Calculated properties

Within transition-state theory on r²SCAN+rVV10, the reaction GeH4(g) → GeH3* + H* (dissociative adsorption) at neighbouring atoms of two dimers in one row (bare Si and bare Si) on bare Si(001)-2×1 surface (2.36 nm² cell) (remark: this method missed its lab check on barriers) is found to have a log10 of the rate of crossing the barrier in s⁻¹ (from the gas at 1 Torr, per free site, 400 °C) of 3.9, a log10 of the rate of crossing the barrier in s⁻¹ (from the gas at 1 Torr, per free site, 600 °C) of 3.7, a log10 of the rate of crossing the barrier in s⁻¹ (from the gas at 1 Torr, per free site, 800 °C) of 3.6, a log10 of the rate of crossing the barrier in s⁻¹ (from the gas at 1 Torr, per free site, 1000 °C) of 3.6, a log10 of the rate constant of crossing the barrier in s⁻¹ (from the adsorbed state, 400 °C) of 10.4 and a log10 of the rate constant of crossing the barrier in s⁻¹ (from the adsorbed state, 600 °C) of 10.8.
The reaction O-ZrCl3* + H2O → O-ZrCl2(OH)* + HCl (co-reactant's ligand exchange; following O-H* + ZrCl4 → O-ZrCl3* + HCl; the grafted Zr is bonded to one O and one OH of the surface) on α-cristobalite SiO2(101) with 4.9 single silanols per nm² (1.63 nm² cell) was studied in transition-state theory on r²SCAN+rVV10 (remark: this method missed its lab check on barriers; the products lie above the transition state), where its log10 of the rate of crossing the barrier in s⁻¹ (from the gas at 1 Torr, per free site, 200 °C) equals 3.2, its log10 of the rate of crossing the barrier in s⁻¹ (from the gas at 1 Torr, per free site, 300 °C) equals 3.2, its log10 of the rate of crossing the barrier in s⁻¹ (from the gas at 1 Torr, per free site, 400 °C) equals 3.2, its log10 of the rate constant of crossing the barrier in s⁻¹ (from the adsorbed state, 100 °C) equals 1.4, its log10 of the rate constant of crossing the barrier in s⁻¹ (from the adsorbed state, 200 °C) equals 4.0 and its log10 of the rate constant of crossing the barrier in s⁻¹ (from the adsorbed state, 300 °C) equals 5.7.
Within transition-state theory on HSE06-D3(BJ)//r²SCAN+rVV10, the etch step (*Ge)(*Si)SiCl2 + HCl(g) → (*Si)SiCl3 + *GeH (HCl breaking the Si-Ge back bond; once the site has reacted with 1 HCl) on Si0.5Ge0.5(100)-(2×1), with one Cl on each dimer atom (1.22 nm² cell) (remark: r2SCAN+rVV10 missed its lab check on barriers; includes the strain of a crowded layer; one random arrangement of the alloy) is found to have a log10 of the rate of crossing the barrier in s⁻¹ (from the gas at 1 Torr, per free site, 25 °C) of -23.9, a log10 of the rate of crossing the barrier in s⁻¹ (from the gas at 1 Torr, per free site, 250 °C) of -12.6, a log10 of the rate of crossing the barrier in s⁻¹ (from the gas at 1 Torr, per free site, 600 °C) of -6.5, a log10 of the rate constant of crossing the barrier in s⁻¹ (from the adsorbed state, 25 °C) of -17.9 and a log10 of the rate constant of crossing the barrier in s⁻¹ (from the adsorbed state, 250 °C) of -5.6.